crystal & space group & system & theory & remark & result \\
\hline
Al3Sc & Pm-3m, #221 & L1₂ structure, shear on (111) along [-1-12], all other stresses relaxed & r2SCAN meta-GGA & past the first instability in r2SCAN & normal strain ε_n across the shear plane at γ = 21% 5.2 %; normal strain ε_n across the shear plane at γ = 24.5% 6.4 %; normal strain ε_n across the shear plane at γ = 28% 7.7 %; normal strain ε_n across the shear plane at γ = 31.5% 9.0 %; normal strain ε_n across the shear plane at γ = 35% 10.5 % \\
TiO2 & P42/mnm & rutile-type structure, in shear on (001) along [010], other stresses relaxed & r2SCAN meta-GGA & - & normal strain ε_n across the shear plane at γ = 1.4% 0.0 % \\
TiAl & P4/mmm & L10 structure, in biaxial tension in (110), equal strains in the plane, free along its normal & r2SCAN meta-GGA & - & out-of-plane strain at 0.8% biaxial strain -0.5 %; out-of-plane strain at 2% biaxial strain -1.3 %; out-of-plane strain at 4% biaxial strain -2.4 % \\
Al3Ta & I4/mmm, #139 & D0₂₂, (001)[010] shear, other stress components relaxed & r2SCAN meta-GGA & - & normal strain ε_n across the shear plane at γ = 21% 3.5 % \\
In2O3 & Ia-3, #206 & bixbyite (Ia-3), shear system (011)[100] with the other five stress components relaxed & r2SCAN meta-GGA & - & normal strain ε_n across the shear plane at γ = 1.4% 0.0 %; normal strain ε_n across the shear plane at γ = 3.5% 0.0 %; normal strain ε_n across the shear plane at γ = 7% 0.1 %; normal strain ε_n across the shear plane at γ = 10.5% 0.1 %; normal strain ε_n across the shear plane at γ = 14% 0.2 %; normal strain ε_n across the shear plane at γ = 17.5% 0.5 % \\
AlN & P6_3mc, #186 & ordered alloy formed by replacing 1 out of every 4 Al atoms with B, Al3BN4 on the wurtzite lattice, uncharged Cm cell, B filling entire (0001) planes, pure shear on (10-10) toward [-12-10], all other stresses held at zero & r2SCAN meta-GGA & the cell distorts with no load, and only one orientation of that was followed; B has broken a bond, so the cell is no longer wurtzite & normal strain ε_n across the shear plane at γ = 1.4% 0.0 %; normal strain ε_n across the shear plane at γ = 3.5% 0.1 %; normal strain ε_n across the shear plane at γ = 7% 0.3 %; normal strain ε_n across the shear plane at γ = 10.5% 0.6 %; normal strain ε_n across the shear plane at γ = 14% 0.9 %; normal strain ε_n across the shear plane at γ = 17.5% 1.2 % \\
Cu6Sn5 & C2/c, #15 & η′-phase structure, axes b < c < a, β = 98°, in shear on (110) along [1-10], other stresses relaxed & r2SCAN meta-GGA & - & normal strain ε_n across the shear plane at γ = 1.4% 0.0 %; normal strain ε_n across the shear plane at γ = 3.5% 0.1 %; normal strain ε_n across the shear plane at γ = 7% 0.4 %; normal strain ε_n across the shear plane at γ = 10.5% 0.8 %; normal strain ε_n across the shear plane at γ = 14% 1.3 %; normal strain ε_n across the shear plane at γ = 17.5% 1.9 % \\
GeNi & Pnma, #62 & MnP structure with b < a < c, sheared on the (101) plane in the [010] direction, remaining stresses relaxed to zero & r2SCAN meta-GGA & the structure may change to another form before the highest stress & normal strain ε_n across the shear plane at γ = 11.4% 0.6 %; normal strain ε_n across the shear plane at γ = 12.2% 0.5 %; normal strain ε_n across the shear plane at γ = 14% 0.1 %; normal strain ε_n across the shear plane at γ = 17.5% -0.7 %; normal strain ε_n across the shear plane at γ = 19.9% -1.4 %; normal strain ε_n across the shear plane at γ = 20.6% -1.7 % \\
Nb & Im-3m & in shear on (110) along [1-10], other stresses relaxed & r2SCAN meta-GGA & - & normal strain ε_n across the shear plane at γ = 1.4% 0.0 %; normal strain ε_n across the shear plane at γ = 3.5% 0.4 % \\
CuI & F-43m & in shear on (111) along [11-2], other stresses relaxed & r2SCAN meta-GGA & - & normal strain ε_n across the shear plane at γ = 42% -2.6 %; normal strain ε_n across the shear plane at γ = 45.5% -2.9 %; normal strain ε_n across the shear plane at γ = 46.4% -2.9 %; normal strain ε_n across the shear plane at γ = 47.2% -2.8 %; normal strain ε_n across the shear plane at γ = 48.1% -2.6 % \\
LiNbO3 & R3c & LiNbO3-type structure, in biaxial tension in (11-20), equal strains in the plane, free along its normal & r2SCAN meta-GGA & - & out-of-plane strain at 0.8% biaxial strain -0.5 %; out-of-plane strain at 2% biaxial strain -1.2 %; out-of-plane strain at 4% biaxial strain -2.2 %; out-of-plane strain at 6% biaxial strain -3.0 % \\
RuSi & Pm-3m & in biaxial tension in (110), equal strains in the plane, free along its normal & r2SCAN meta-GGA & run without spin, though a magnetic state lies lower at the highest stress & out-of-plane strain at 0.8% biaxial strain -0.8 %; out-of-plane strain at 2% biaxial strain -1.8 %; out-of-plane strain at 4% biaxial strain -3.4 % \\